First-principles data

nickel digermanide [Fm-3m, cubic] / SevenNet-0 (machine-learned potential) / shear modulus (Hill average): 17.26 GPa / Young's modulus (Hill average): 48.98 GPa / elastic constant C11: 126.7 GPa / elastic constant C12: 87.20 GPa / elastic constant C44: 15.77 GPa / Poisson's ratio (Hill average): 0.419
Cr3Si-type AlMo3 / HISS / theoretical band gap: 0.00 eV; vs experimental value: band gap 0 eV (A15, a metal, no gap)
Hg4Mg2S5Se [Cm, monoclinic] / PBEsol / volume: 24.9 Å³/atom
Si5C [P-6m2], -3% uniaxial strain along [1-100] / GFN1-xTB (tight binding) / density of states within about 0.4 eV of the Fermi level: 0.167 states/eV per atom / energy relative to the unstrained cell: 7.106 meV/atom / uniaxial stress, positive in tension: -4.292 GPa